- Lu2CCl2 (space group R-3m), uniaxial strain ∥ [1-100]: -1%: r2SCAN calculated band gap 1.14 eV
- TaSiC2 (space group P-4m2): MS2 calculated band gap 0.00 eV